Simulation summary

According to PET-OMAD-S (machine-learned potential), KMg4SbBi2 (space group P4/mmm, no. 123) (uniaxial strain ε = +1.6% along [001]) has a mean atomic volume of 30.8 Å3/atom.
According to GGA-PBEsol, ordered Cs0.5Li0.5AgTe (space group P-3m1, no. 164) has a mean atomic volume of 28.0 Å3/atom.
According to GGA-PBEsol, Cs2SrF4 (space group I4/mmm) has a mean atomic volume of 23.4 Å3/atom.
According to optB88-vdW, ordered In0.5Al0.5As0.25P0.75 (space group P3m1, no. 156) has a mean atomic volume of 24.3 Å3/atom.